Simulation summary

TiN(001)/a-HfO2/TiN(001) stack with 5.2 extra O atoms per nm², O atom (bonded to 2 Ti at 1.94 to 2.00 Å and 2 Hf at 2.54 to 2.56 Å; 1.9 Å into the amorphous HfO2 from the electrode's outer plane) in a stack / DFT (r2SCAN) (remark: one small model of the interface; the stack has a lower, rebuilt form) / oxygen net charge from Bader partitioning of the ground-state density -1.19 e / change in the atom's electron count on creating its core hole, for bands within about 1 eV of the Fermi level -0.01
surface reaction CH3CCHCCH2_ads → CH2CCHCCH2_ads + H_ads on NiSi(111), Ni/Si termination / harmonic transition-state theory on r²SCAN+rVV10//rev-vdW-DF2 (remark: the same calculation in rev-vdW-DF2 missed its lab check on barriers) / log10 k_fwd (s⁻¹) at 200 °C 2.5 / log10 k_fwd (s⁻¹) at 300 °C 4.3 / log10 k_fwd (s⁻¹) at 400 °C 5.6 / log10(k_rev/s⁻¹) at 300 °C, per site at unit coverages 2.0
isolated neutral Ta–Ta atom pair, lowest-lying state found, unrestricted orbitals / scalar-relativistic r²SCAN (remark: spin-contaminated, so the true ground state's may differ) / number of excess majority-spin electrons at a distance of 0.5 Å 0.00 / number of excess majority-spin electrons at a distance of 1.8 Å 0.00 / number of excess majority-spin electrons at a distance of 2 Å 0.00
the reaction MoO2Br2* → MoO2Br* + Br* on Mo(110) precovered with 10.7 NH per nm², 1.12 nm² cell / harmonic transition-state theory on rev-vdW-DF2 (remark: this method missed its lab check on clean surfaces' barriers; the barrier may be far too high, as the path may not begin at the reactant's lowest pose; the saddle has no imaginary mode on a rigid slab; the layer rearranges into a higher form than its reference, and a lower one may exist; may be too fast, as any rise to the separated fragments isn't counted) / base-10 logarithm of the reaction probability per incident gas molecule at 300 °C, if not blocked by the layer 0.0
the reaction Ti(NH)Cl3* + H* → Ti(NH)Cl2* + HCl* on N/Ti-terminated TiN(100) / harmonic transition-state theory on r²SCAN+rVV10//rev-vdW-DF2 (remark: the same calculation in rev-vdW-DF2 missed its lab check on barriers; only an estimate, as no saddle converged; a reactant or product has no intact minimum) / log10 of the forward rate constant in site⁻¹ s⁻¹ at 200 °C and unit coverages -19.4 / log10 of the forward rate constant in site⁻¹ s⁻¹ at 300 °C and unit coverages -13.5 / log10 of the forward rate constant in site⁻¹ s⁻¹ at 400 °C and unit coverages -9.3
O vacancy plus 2 extra F atoms near the interface between (001)-oriented bixbyite In2O3 and an amorphous Al2O3 overlayer, located in bixbyite-type In2O3 at a distance of 4.7 Å from interface 1 / hybrid DFT (HSE06) (remark: one site in one model; not checked against measurements) / passivation energy (negative if exothermic) referenced to molecular F2, for E_F at mid-gap in bixbyite In2O3 -4.91 eV / passivation reaction energy (negative if exothermic) from 2 HF, releasing H2 (Fermi level at mid-gap of bixbyite In2O3) 0.90 eV
alpha-Al2O3 (R-3c), interstitial Au, net spin 1 μB at charge +2 and 0 μB at charge +1 / HSE06 + one-dimensional multiphonon theory (remark: the same atoms are lower as another defect; it has rearranged away from the named sites; from an extrapolated curve; such values missed their lab check badly, and real capture can be far faster) / direct multiphonon-emission cross section for valence-band hole capture at 300 K, q = +1 1.4e-23 cm² / direct multiphonon-emission cross section for valence-band hole capture at 450 K, q = +1 1.2e-22 cm² / hole trapping coefficient at 300 K via direct multiphonon emission, trap charge state +1 prior to capture 1.1e-16 cm³/s / activation energy of the hole capture cross section near 300 K for charge state +1 0.13 eV
Al,Y-codoped polar orthorhombic (Pca2_1) Hf0.5Zr0.5O2 with Al on 3.12% and Y on 3.12% of the cation sites and compensating vacancies on 1.56% of the O sites, no applied stress, one quasirandom Hf15Zr15AlYO63 supercell, single-domain homogeneous reversal, Pbcm-mediated, O crossing from one side of the cation planes to the other / HSE06 on r²SCAN+rVV10 geometries (remark: not checked against measurements) / energy barrier for polarization reversal 164.3 meV per formula unit
near-interface N DB (backed by 2 Si) in the SiO2/Si3N4 stack, z = 4.4 Å into amorphous Si3N4, with z = 0 at interface 1 / HISS (remark: one site in one model; the glass itself may hold the carrier; the same calculation in HSE06 missed its lab check) / (+1/0) charge transition level above the a-Si3N4 VBM 0.43 eV
monoclinic hafnium(IV) oxide (P2_1/c, monoclinic), interstitial Ru atom, total magnetic moment 1 μB for q = +1 and 0 μB for q = 0 / hybrid DFT (HSE06) (remark: such barriers missed their lab check, and real ones can be far lower) / classical barrier for electron capture at charge state +1 (configuration-coordinate diagram) 0.25 eV / Marcus activation energy for electron capture by the defect in charge state +1 0.23 eV
amorphous InGaZnO4 of low density (5.53 g/cm³), H atom (neighbours Zn at 1.66 Å (which has 3 O), Zn at 1.68 Å (3 O); nearest O at 2.67 and 2.83 Å) at an O vacancy holding one H (charge +1; as H on metal; the missing O was bonded to 1 In and 2 Zn; nearest metals Zn at 1.5 Å, Zn at 1.6 Å, In at 2.5 Å, Ga at 2.9 Å and Zn at 3.4 Å) / DFT (r2SCAN) (remark: such values missed their lab check, which had only other elements; a learned potential made the glass) / ²H quadrupole coupling C_Q (eQV_zz/h) 0.058 MHz / electric field gradient asymmetry parameter 0.58
gallium mononitride, substitutional B on the Ga site next to substitutional B on the Ga site, spin-1/2 center with charge +1 and roughly C1 symmetry / r²SCAN on HSE06 geometries / total boron spin population -0.02 electrons / total gallium spin population 0.00 electrons / total nitrogen spin population 1.02 electrons